Calculated properties

Y-211 (CuY$_2$BaO$_5$)
functional: revPBE+D3
remark: of the electrons alone, at long wavelengths
index of refraction (n): 2.49
birefringence: 0.444

Cu3CdTi4O12 (Im-3)
functional: revPBE+D3
remark: of the electrons alone, at long wavelengths
index of refraction (n): 3.23
birefringence: 0.000

Mo$_3$K$_2$O$_{10}$ (C2/c, #15)
functional: r2SCAN
remark: of the electrons alone, at long wavelengths
index of refraction (n): 1.77
birefringence: 0.0883

V$_4$Ba$_3$O$_{13}$ (C2/c, #15)
functional: BLYP
remark: it relaxed far from the starting structure; of the electrons alone, at long wavelengths
index of refraction (n): 1.82
birefringence: 0.0475

double perovskite TaYSr$_2$O$_6$
functional: PBE0
remark: of the electrons alone, at long wavelengths
index of refraction (n): 1.96
birefringence: 0.00889

rocksalt CoO
functional: B3LYP
remark: of the electrons alone, at long wavelengths
index of refraction (n): 2.29
birefringence: 0.000
measured: refractive index = 2.3 (at 589 nm)

Bi12GeO20 (I23)
functional: LDA
remark: of the electrons alone, at long wavelengths
index of refraction (n): 2.56
birefringence: 0.000
measured: refractive index = 2.55 (body-centred cubic, at 510 nm, 298 K)

CaTe$_2$O$_5$ (P2$_1$/c, #14)
functional: LDA
remark: of the electrons alone, at long wavelengths
index of refraction (n): 2.03
birefringence: 0.167

Li3BO3 (P21/c)
functional: HSE06
remark: of the electrons alone, at long wavelengths
index of refraction (n): 1.57
birefringence: 0.0695

weissbergite (TlSbS2) (P-1), on the r2SCAN+rVV10 structure
functional: HSE06
remark: on the structure from r²SCAN+rVV10, of the electrons alone, at long wavelengths
index of refraction (n): 2.96
birefringence: 0.561

rock-salt BaS (Fm-3m)
functional: PBEsol
remark: of the electrons alone, at long wavelengths
index of refraction (n): 2.23
birefringence: 0.000
measured: refractive index = 2.155 (at 589 nm, 298 K)

VMg$_2$BiO$_6$ (Pnma, #62)
functional: PBE
remark: of the electrons alone, at long wavelengths
index of refraction (n): 1.99
birefringence: 0.168